[rigid-ion Morse (force field)] SnGeO4 (space group Pmn21), +2.25% [001]/[100] shear strain: strain energy Es = 1.977 meV atom⁻¹, shear stress τ = 2.643 GPa